KMnPO4 (P-1) by r2SCAN+U -> second-order elastic constant C45 -5.7 GPa, second-order elastic constant C46 -0.5 GPa, second-order elastic constant C56 -0.8 GPa